At the r²SCAN+rVV10 level, F8 In1 Nb1 (space group No. 15) shows an E_f of -3.11 eV per atom.

According to r2SCAN, the Ge1 Sn1 (1 0 0) surface (space group No. 12) has a γ_surf of 0.80 J/m^2.